Calculated properties

[PBE0-D3(BJ)/SMD//B3LYP-D4] H2O2-mediated Ge–O bond scission in the GeO2 model cluster GeCl2(OH)-OGeH3 in water without cleavage of the etchant's O–O bond, 3 added explicit waters, c(etchant) = 1 mol/L, along the associative path (remark: this method missed its lab check): Gibbs energy of the reactant complex relative to the separated reactants (25 °C) = 16.8 kJ/mol, Gibbs energy of the first intermediate relative to the separated reactants (adduct, 25 °C) = 38.1 kJ/mol, Gibbs energy of the second intermediate relative to the separated reactants (adduct, 25 °C) = 40.3 kJ/mol, Gibbs energy of the third transition state relative to the separated reactants (Ge-O breaks, 25 °C) = 56.5 kJ/mol, Gibbs energy of the product complex relative to the separated reactants (25 °C) = 30.6 kJ/mol
[r2SCAN+rVV10] wurtzite-structure AlN containing 8.33 at.% strontium and 8.33 at.% silicon relative to total cations, stress-free, Al40Sr4Si4N48 SQS supercell, one configuration, monodomain (remark: this method missed its lab check): piezoelectric constant d33 = 5.1 pm/V, piezoelectric constant d31 = -2.1 pm/V, piezoelectric constant d15 = -4.1 pm/V, piezoelectric constant d33,f of a clamped film (along c) = 3.71 pm/V
[HSE] β-Si3N4 in P63/m, O on N's site next to O on N's site, in its lowest form at each charge (remark: the pair may not be bound; not checked against measurements): relaxation volume (charge +2, Fermi level at the valence band top) = -2.1 Å³, relaxation volume (charge +2, Fermi level at the conduction band bottom) = 2.3 Å³, slope of the formation energy with tensile biaxial strain in the (001) plane (charge +2, Fermi level at the valence band top) = 62 meV/%, slope of the formation energy with tensile strain under uniaxial stress along [100] (charge +2, Fermi level at the valence band top) = 18 meV/%
[r2SCAN ΔSCF on r2SCAN+rVV10 geometries] HfO2(-111) (monoclinic, hydroxylated, 2.3 terminal OH nm⁻² + 2.3 bridging OH nm⁻²), surface Hf atom (bonded to 6 O, and to Xe of the adsorbate; 1.9 Å below the adsorbate-free surface's top heavy atom) beside reacted XeF2 (split into Xe (on Hf) and 2 × F (on Hf)), adsorption density 0.76 nm⁻² (remark: its lab check passed, but had no case like this; other products may be lower; less sure for a transition metal in a compound): core-level Hf 4f7/2 binding-energy shift (relative to the substrate's own line) = 0.06 eV, initial-state part of the Hf 4f7/2 shift (relative to the substrate's own line) = -0.02 eV, final-state (screening) part of the Hf 4f7/2 shift (relative to the substrate's own line) = 0.08 eV
[r²SCAN] low-density amorphous InGaZnO4 (5.24 g/cm³), In atom (with a share of the trapped electrons; neighbours O at 2.08, 2.15 and 2.33 Å; nearest metal Zn at 2.64 Å; 1.46 Å from the defect) at an O vacancy holding one H (charge -1; as H on metal; the missing O was bonded to 1 In, 1 Ga and 1 Zn; nearest metals In at 1.5 Å, Ga at 1.7 Å, Zn at 1.9 Å, Zn at 3.4 Å and Zn at 3.4 Å) (remark: a learned potential made the glass; metals trap two of the electrons, and in HSE06 such forms are almost never as stable as charge +1): gain of s electrons in the atom's sphere (relative to the same atom without the defect) = 0.17
[harmonic transition-state theory on rev-vdW-DF2] surface reaction Rh(CH2CHCH2)3(ads) + H(ads) → Rh(CH2CHCH2)2(ads) + CH3CHCH2(ads) on Al/Rh-terminated RhAl(110) (remark: this method missed its lab check on barriers; the saddle is only one stage's, and another may be higher; DFT didn't follow the whole path): log10 of the forward rate constant in s⁻¹ (200 °C, per site at unit coverages) = 4.4, log10 of the forward rate constant in s⁻¹ (300 °C, per site at unit coverages) = 6.0, log10 of the forward rate constant in s⁻¹ (400 °C, per site at unit coverages) = 7.2, log10 of the backward rate constant in s⁻¹ (300 °C, per site at unit coverages) = -13.2
[HSE06+rVV10 on r2SCAN+rVV10 geometries] Pd adatom on free-standing O-doped 1H-MoS2 monolayer (one upper-face S replaced by O) (remark: not checked against measurements; the top is a crossing of two electronic states): barrier to pass through the sheet from where it lands (from above) = 4.83 eV, barrier to pass through the sheet from where it lands (from below) = 5.04 eV
[r²SCAN] yttrium-doped tetragonal ZrO2 (space group P42/nmc) with Y on 6.25% of its cation sites and compensating vacancies on 1.56% of its O sites, film constrained in plane to the (001) net of the polar phase, biaxially strained by -1%, own lowest-energy orientation, alloy modeled by one Zr30Y2O63 SQS (remark: the same calculation in r2SCAN+rVV10 missed its lab check): energy relative to the polar Pca21 film = 3.9 meV per formula unit